We ran TASK on near-interfacial oxygen vacancy in the Al$_2$O$_3$/Al$_{0.25}$Ga$_{0.75}$N(0001) system (1.1 Å into the amorphous Al2O3 from interface 2, the N face, (000-1), of Al0.25Ga0.75N against Al2O3, at a site bonded to 3 Al) (remark: one site in one model; one charge is only metastable; the glass itself may hold the carrier; the defect moves or rebonds away from this site; not converged with the cell's size; the same calculation in HSE06 missed its lab check) and found that its -1/-2 trap level above the Al$_{0.25}$Ga$_{0.75}$N valence band edge is 4.03 eV.
When the Si-N cleavage reaction in silicon nitride wet etching by aqueous HF$_2$⁻ (model cluster Si(NH$_2$)$_2$(OH)-NHSiH$_3$) (3 further explicit waters, etchant at 1 mol/L, associative path) is calculated with PBE0-D3(BJ)/SMD//B3LYP-D4 (remark: this method missed its lab check; probably overstates the barrier, as another protonated group would leave first; ωB97M-V's Si-N barriers are far below those from measured etch rates), the Gibbs free energy barrier at 25 °C (largest rise from the reactants or any preceding minimum) is 74.7 kJ mol⁻¹ and the log10 of the reaction rate per bond in 1/s from the Eyring equation at 25 °C with 1 M etchant is -0.3.
We ran B3LYP-D4/C-PCM on the second transition state in the aqueous cleavage of the Ge-H bond of Ge(GeH3)F2-H (a cluster model of germanium) by HF (3 further explicit waters, etchant at 1 mol/L, associative path; at this point: Ge-H breaks and H transfer) and found that its Ge–H distance to the leaving group is 1.858 Å and its modulus of the imaginary frequency ω$_i$ is 698 cm^-1.
When an isolated system of one neutral hydrogen atom and one neutral nitrogen atom (lowest electronic state found, classical scattering by the repulsive part of the potential, by centre-of-mass energy) is calculated with scalar-relativistic PBE0 (remark: not checked against measurements), the momentum-transfer cross section at 100 eV is 0.379 Å², the momentum-transfer cross section at 300 eV is 0.142 Å² and the momentum-transfer cross section at 1000 eV is 0.0333 Å².
We ran optB86b-vdW on r²SCAN geometries on Si replacing Al (Si$_{\mathrm{Al}}$) in scandium trialuminide (Al$_3$Sc) in Pm$\bar{3}$m, cubic (rich limits set by the pure elements or spontaneous vacancies, ignoring other compounds) (remark: not checked against measurements) and found that its dissolution energy of Si from bulk Si (Al-rich) is 0.31 eV and its dissolution energy of Si from bulk Si (Sc-rich) is -0.33 eV.
When Be$_{12}$W in I4/mmm, tetragonal (r2SCAN structure) is calculated with r²SCAN + Boltzmann transport with a constant mean free path (remark: this method missed its lab check; a component's sign depends on the scattering that is assumed; the bands' parts of the mean Hall coefficient nearly cancel, so unequal scattering could change even its sign), the ordinary low-field Hall coefficient R$_H$ for B ∥ a at 295 K (negative for electrons) is -0.488 ×10⁻¹⁰ m³/C, the ordinary Hall coefficient R$_0$ in the low-field limit (T = 295 K, H ∥ c, negative for electrons) is 1.14 ×10⁻¹⁰ m³/C and the ordinary Hall coefficient R$_0$ in the weak-field limit at 295 K, averaged over directions (negative for electron-like carriers) is 0.054 ×10⁻¹⁰ m³/C.
We ran LAK on r²SCAN geometries on InP (F-43m) with Te on 1.56% of the P sites (3.1×10²⁰ cm⁻³) (periodic array of neutral dopants, at the undoped r2SCAN+rVV10 lattice, no spin-orbit coupling) (remark: not checked against measurements) and found that its ε$_F$ − ε$_c$ for rigid undoped-host bands at matched electron concentration is 0.729 eV and its rigid-band DOS at E$_F$ of the host at the same n-type carrier concentration is 2.4e+21 per eV per cm³.
When an O atom (bonded to 2 Ga and 1 Zn; to 1 In, 2 Ga and 1 Zn without the defect; 2.36 Å from the defect) at an O vacancy holding two H (charge 0; as two H on metals; the missing O was bonded to 2 In, 1 Ga and 1 Zn; nearest metals In at 1.6 Å, Ga at 1.8 Å, Zn at 2.7 Å, In at 3.3 Å and Ga at 3.8 Å) in a-InGaZnO (In:Ga:Zn = 1:3:2) is calculated with r2SCAN meta-GGA (remark: not checked against measurements; a learned potential made the glass; the structure isn't a minimum in HSE06; includes a lasting rearrangement of the glass; with the core hole its sign may differ), the initial-state contribution to the O 1s binding energy shift from the average over O atoms in the defect-free film is 0.26 eV and the change in the atom's initial-state O 1s binding energy on introducing the defect is -0.37 eV.
We ran B2GP-PLYP-D3(BJ)//ωB97X-D3(BJ) on the gas-phase dissociative electron attachment e⁻ + ZrCl4(NMe3) → ZrCl3(NMe3) + Cl⁻ (remark: not checked against measurements) and found that its thermodynamic energy threshold E$_{thr}$ at 0 K is 1.26 eV.
We ran r2SCAN meta-GGA on N on O's site in amorphous In-Ga-Zn oxide (In:Ga:Zn = 1:1:2) (at an O site originally bonded to Zn at 1.98 Å, In at 2.11 Å, Zn at 2.13 Å, In at 2.21 Å, Fermi level at the conduction band minimum, against ½N2 and ½O2) (remark: a learned potential made the glass; not checked against measurements, and a related check on crystals missed; a single hole may be bound too weakly; one site in one model) and found that its defect formation energy, q = 0 is 4.59 eV.
We ran r2SCAN meta-GGA on orthorhombic antipolar Hf$_{0.5}$Zr$_{0.5}$O$_2$ (space group No. 61, Pbca) containing lanthanum on 6.25% of its cation sites and charge-balancing oxygen vacancies on 1.56% of its O sites (clamped to the polar phase's (111) plane at -2% biaxial strain, in its own lowest orientation, one quasi-random Hf15Zr15La2O63 cell) (remark: not checked against measurements) and found that its shortest edge length of the pseudo-cubic unit cell is 5.018 Å, its median of the three pseudocubic lattice parameters is 5.084 Å and its longest pseudocubic lattice parameter is 5.246 Å.
We ran transition-state theory on HSE06-D3(BJ)//r²SCAN+rVV10 on the reaction [C2H5O]* + HfI4 → I* + [C2H5O]HfI3 at a full inhibitor layer of ethanol (bound by EtOH + OH* → C2H5O* + H2O; 5.9 per nm²) on amorphous HfO2 with 6.7 OH per nm² (1.19 nm² cell, gas at 10 Pa) (remark: not checked against measurements; from a constrained structure, not a true saddle; in the adsorbed product the ligand only bridges to the surface; one patch of a glass that a learned potential made; the products lie above the transition state; with estimated vibrations) and found that its log10 of the rate constant of the reverse reaction in s⁻¹ at 250 °C is 10.5.
We ran scalar-relativistic MP2 on an isolated system of one neutral xenon atom and one neutral hafnium atom (lowest electronic state found, spin-unrestricted) (remark: unlike r2SCAN's) and found that its excess of α over β electrons at an interatomic distance of 0.45 Å is 4, its excess of α over β electrons at an interatomic distance of 1.3 Å is 0.00, its excess of α over β electrons at an interatomic distance of 1.4 Å is 2, its excess of α over β electrons at an interatomic distance of 1.5 Å is 2 and its excess of α over β electrons at an interatomic distance of 1.6 Å is 2.
We ran r²SCAN with semicore states on an O atom (bonded to 1 Ga and 2 Zn at 1.81 to 1.93 Å) in a-InGaZnO (In:Ga:Zn = 2:1:2) (defect-free, quenched sample 2) (remark: such values missed their lab check; a learned potential made the glass) and found that its NQCC C_Q for ¹⁷O is 4.60 MHz.
When one Ne atom in amorphous Al$_2$O$_3$ network (at one cell's bottleneck, in a ring of 5 Al and 5 O atoms, centred 1.81 Å from the nearest atom of the undisturbed glass, closest contact Ne to O 2.13 Å) is calculated with r²SCAN+rVV10 (remark: not checked against measurements; a learned potential made the glass; bonds of the glass change), the overall permeation barrier along the optimal minimum-energy path (MEP) through the glass, referenced to the isolated gas species is 2.68 eV, the activation energy for diffusion, from the most stable site to the top of the easiest path through the glass is 2.30 eV and the permeation-barrier zero-point correction ΔE$_{ZPE}$ is 0.05 eV.
We ran rev-vdW-DF2 on r²SCAN+rVV10 geometries on the reaction C=C + HF → C(F)-CH of one molecule with one C=C bond in hydrogenated amorphous carbon (a-C:H) with 36% H (modelled as C96H54) (at one 1.34 Å bond picked as typical, with the attacked C bonded to 3 C, and the double bond's other C to 1 H and 2 C at angles of 118° and 118° to the bond) (remark: not checked against measurements; the glass is a bond-switching model) and found that its relative energy ΔE of the reactant complex (free gas + empty glass = 0) is 1.11 eV.
We ran HSE06 + Boltzmann transport with a constant mean free path on Ga$_5$Pd in I4/mcm, tetragonal (r2SCAN structure) (remark: the same calculation in r2SCAN missed its lab check; so anisotropic that a polycrystal's value can lie far from the mean) and found that its ordinary low-field Hall coefficient R$_H$ for B ∥ a at 295 K (negative for electrons) is 2.75 ×10⁻¹⁰ m³/C, its ordinary Hall coefficient R$_0$ in the low-field limit (T = 295 K, H ∥ c, negative for electrons) is 1.45 ×10⁻¹⁰ m³/C and its ordinary Hall coefficient R$_0$ in the weak-field limit at 295 K, averaged over directions (negative for electron-like carriers) is 2.32 ×10⁻¹⁰ m³/C.
When Mg-substituted TiO$_2$ in the brookite phase (1 Mg replacing Ti, 1 O vacancy, 8-f.u. cell) (lowest arrangement found, stress-free) is calculated with DFT-LDA (remark: the same calculation in r2SCAN+rVV10 missed its lab check; these methods wrongly put other TiO2 phases below rutile; the brookite cell's phonons weren't tested), the energy relative to rutile is -16.1 meV per formula unit.
We ran a collision-limit estimate on ωB97M(2)//PBE0-D3(BJ) on the gas-phase reaction SiCl2(NHMe2) → SiCl2 + HNMe2 (remark: not checked against measurements) and found that its upper-bound log10 k(p→∞) at 200 °C, with k in s⁻¹ is 5.6, its upper-bound log10 k(p→∞) at 300 °C, with k in s⁻¹ is 7.9 and its upper-bound log10 k(p→∞) at 400 °C, with k in s⁻¹ is 9.4.
We ran CCSD(T)//ωB97X-D3(BJ) on the loss of H⁻ from NbH$_5$ on gas-phase electron attachment to leave neutral NbH$_4$ (remark: not checked against measurements) and found that its thermodynamic energy threshold E$_{thr}$ at 0 K is 1.67 eV.
When the gas-phase reaction BCl2(NEt2) → BCl2 + NEt2 is calculated with a collision-limit estimate on ωB97M-V//PBE0-D3(BJ) (remark: not checked against measurements), the upper-bound log10 k(p→∞) at 200 °C, with k in s⁻¹ is -38.0, the upper-bound log10 k(p→∞) at 300 °C, with k in s⁻¹ is -27.9 and the upper-bound log10 k(p→∞) at 400 °C, with k in s⁻¹ is -20.7.
When an O atom (bonded to H and C, and to Ti of the surface) of intact adsorbed EtCOOH on clean (001) face of TiSi$_2$ in the C54 structure (coverage 0.64 per nm²) is calculated with RPBE ΔSCF on r²SCAN+rVV10 geometries (remark: its lab check passed, but had no case like this; the thin slab distorts; the surface is metastable, as it has a lower form; a bond of the surface opens), the O 1s BE (vs. E$_F$, one-point calibration to experiment) is 533.74 eV.
We ran HSE06 on r²SCAN geometries on an O atom (bonded to 1 In, 1 Ga and 1 Zn; 3.79 Å from the defect) at interstitial H (charge -1; as H on metal; nearest metals Ga at 1.8 Å, In at 2.0 Å, Zn at 2.5 Å, In at 3.1 Å and Ga at 3.2 Å) in amorphous In-Ga-Zn oxide (In:Ga:Zn = 2:1:1) (remark: such values missed their lab check; a learned potential made the glass; usually not the lowest form at this charge) and found that its NQCC C_Q for ¹⁷O is 5.05 MHz.
We ran DD-PBE0 on r²SCAN geometries on an extra Cu atom in porous organosilicate glass (SiCOH) with two methyl groups to three Si (charge 0, mean over cells) (remark: not checked against measurements; the glass is a bond-switching model) and found that its E$_m$ for migration 10 Å away from the lowest-energy site is 0.05 eV.
We ran ωB97M-V without VV10//ωB97X-D3(BJ) on gaseous SiCl3(NMe2) (name: trichloro(dimethylamino)silane) (remark: not checked against measurements) and found that its mean static electronic polarizability ⟨α⟩ is 14.5 Å3.
We ran rev-vdW-DF2 on the band of the symmetric C-H stretch of CH3 bonded to In (2 modes per cell) at the reacting site after the step O-H* + InMe3 → O-InMe2* + CH4 on α-cristobalite SiO$_2$(101) with a single-silanol density of 4.9 nm⁻² (1.6 nm² cell) (remark: such values missed their lab check in r2SCAN+rVV10; the product may have lower forms) and found that its harmonic freq. (intensity-weighted avg.) is 2962 cm^-1.
We ran B3LYP-D4/C-PCM with 12 explicit outer waters on the monoanion [VOF$_3$(H$_2$O)]⁻ in water solution (trigonal bipyramidal, doublet) and found that its average bond distance r(V–F) is 1.888 Å, its average V–O distance to the oxo ligands is 1.607 Å, its d$_{avg}$(V–OH₂) is 2.036 Å, its number of H-bonds donated to outer-shell waters is 2 and its number of H-bonds accepted by the solute from the outer waters is 6.
We ran DLPNO-CCSD(T)/CBS//B3LYP-D4 plus ωB97M-V/SMD solvation on the solution reaction HCl + Hf(OH)$_3$(OAl(OH)$_2$(H$_2$O)) → Al(OH)$_3$(H$_2$O) + HfCl(OH)$_3$ (solvent: water) (undissociated molecules at 1 mol/L in pure water, no explicit solvent) (remark: checked against only a few measurements) and found that its Gibbs free energy of reaction at 25 °C is -25.2 kJ mol⁻¹.
We ran rev-vdW-DF2 on the dissociation of adsorbed CHCHC(O)CHCHC into adsorbed CCHCHC(O)CHC and H on Mo(110) and found that its transition-state C–H bond length for the bond being broken is 1.57 Å, its TS imaginary mode frequency with a frozen slab (absolute value) is 1095 cm^-1, its net Bader charge on the adsorbate in the activated complex is -2.66 e and its zero-point energy contribution to the forward activation barrier is -0.14 eV.
We ran ωB97M-V//r²SCAN+rVV10 on the reaction Mo(CO)6 → Mo(CO)5* + CO on hydroxylated ($\bar{1}$11) surface of monoclinic ZrO$_2$, with 4.5 bridging OH groups per nm² (1.33 nm² cell) (remark: r2SCAN+rVV10 missed its lab check on barriers) and found that its energy barrier with respect to the adsorbed state is 1.13 eV and its ΔE‡ relative to the separated reactants is 0.37 eV.
When the gas-phase dissociative electron attachment e⁻ + In(vinyl)2 → In(vinyl)⁻ + C2H3 is calculated with B2GP-PLYP-D3(BJ)//ωB97X-D3(BJ) (remark: not checked against measurements), the thermodynamic energy threshold E$_{thr}$ at 0 K is 1.16 eV.
When Ir replacing Si (Ir$_{\mathrm{Si}}$) in zinc-blende Si$_{0.5}$Ge$_{0.5}$ in F$\bar{4}$3m, cubic (an ordered alloy, in its lowest form at each charge) is calculated with HSE06 hybrid DFT (remark: the same atoms are lower as another defect; the spin is unsure; not checked against measurements), the lowest principal elastic dipole moment at charge -1 and E$_F$ = E$_v$ (positive sign: defect expands the lattice) is -6.4 eV, the middle eigenvalue of the elastic dipole tensor, charge state -1, E$_F$ at the valence band maximum (positive for lattice expansion) is -5.3 eV and the elastic dipole tensor, max. principal value (q = -1, E$_F$ at VBM, > 0 for expansion) is 9.8 eV.